Computed values

| compound | system | functional | remark | result |
|---|---|---|---|---|
| bare Ru(0001) | surface Ru atom (bonded to 9 Ru, and to Cl and Mo of the adsorbate; 0.1 Å above the adsorbate-free surface's top heavy atom) beside reacted MoOCl4 (split into ClMoO (on Ru) and 3 × Cl (on Ru)), coverage 0.99 per nm² | RPBE ΔSCF on r²SCAN+rVV10 geometries | its lab check passed, but had no case like this; other products may be lower | ruthenium 3d5/2 electron binding energy below the Fermi level after calibration against a single experimental peak 279.91 eV; ruthenium 3d5/2 core-electron binding energy shift (ΔCEBE) from the same level in the substrate -0.08 eV |
| clean Mo(110) surface | Ru atom (bonded to 4 C, and to 4 Mo of the surface) of intact adsorbed RuCp2, coverage 0.89 per nm² | RPBE ΔSCF on r²SCAN+rVV10 geometries | its lab check passed, but had no case like this; partly dissociated, with a bond stretched by over 18%; its calibration, in a metal, may not carry over; less sure for a transition metal in a compound | ruthenium 3d5/2 electron binding energy below the Fermi level after calibration against a single experimental peak 279.50 eV |
| clean RuAl(110) | surface Ru atom (bonded to H, 6 Al and 4 Ru, and to C of the adsorbate; 0.1 Å above the adsorbate-free surface's top heavy atom) beside intact adsorbed pyridine, coverage 1.00 per nm² | RPBE ΔSCF on r²SCAN+rVV10 geometries | its lab check passed, but had no case like this; its calibration, in a metal, may not carry over | ruthenium 3d5/2 electron binding energy below the Fermi level after calibration against a single experimental peak 278.81 eV |